At the DFT-PBEsol level, LaLuK2F8 [P4/mmm] (2 + 2 superlattice) shows a mean atomic volume of 16 Å³/atom.
According to MACE-MPA-0 (machine-learned potential), Pt4CuAl3 [Pmmm] has a compression modulus of 207 GPa.
According to HSE06@PBE, a two-dimensional crystal of ordered InSe0.5S0.5 has a calculated band-gap energy of 2.4 eV.
At the optPBE-vdW level, Mo2FeCoIr4 [Pmmm] (2 + 2 superlattice) shows a mean atomic volume of 14 Å³/atom.
According to DFT-r2SCAN, orthorhombic TiVB2 [Amm2, no. 38] ((3,3) superlattice) has an average nearest-neighbor distance around Ti (CN = 7) of 2.331 angstrom.
At the vdW-DF3-opt1 level, orthorhombic ZrGe (zirconium monogermanide) [Pnma, no. 62] shows a N(E) within ~0.4 eV of E_F of 0.338 states/eV per atom.
According to PET-OMat-S (machine-learned potential), orthorhombic Sc6Ru4FeCo [Pmmm, no. 47] ((1,1) superlattice) has a mean atomic volume of 16 Å³/atom.
According to PET-OMat-S (machine-learned potential), Ti2SnC MAX phase [P63/mmc] has a formation enthalpy of -0.8 eV per atom.
According to AFQMC, B8 barium oxide has a cohesive energy per atom of 5.078 eV per atom. In experiments on BaO (Fm-3m), the cohesive energy is 5.09 eV per atom.
At the DFT-HSE06 level, orthorhombic AgCu2I2Br2 [Cmm2, no. 35] ((1,1) superlattice) (remark: doubtful: the average over energy may be far from the value at the Fermi level itself, and can even change the other way) shows a N(E) within ~0.4 eV of E_F of 0.556 states/eV per atom.
According to r²SCAN+rVV10, LiIr2Si [Fm-3m] has a N(E) within ~0.4 eV of E_F of 0.266 states/eV per atom.
According to PBEsol+SOC, Zr2Sc2Co3Ga [P4mm] (2 + 2 superlattice) has a magnetic moment per atom of 0.2 μB per atom.
At the DFT-r2SCAN level, tetragonal MnFeNi4Si2 [P4/mmm, no. 123] shows a N(E) within ~0.4 eV of E_F of 0.571 states/eV per atom, a spin polarization near the Fermi level of -36.10 % and a maximum local spin moment of 3.575 μB.
At the DFT-r2SCAN level, orthorhombic ZrRh [Cmmm, no. 65] (remark: doubtful: it includes the strain energy of another functional's geometry) shows a formation enthalpy of -0.8 eV per atom.
According to DFT-r2SCAN, tetragonal W4Ni [I4/m, no. 87] has a calculated band-gap energy of 0.0 eV.
According to DFT-r2SCAN, orthorhombic Ti4CrMoCo2 [Pmma, no. 51] ((2,2) superlattice) has a magnetic moment per atom of 0.3 μB per atom.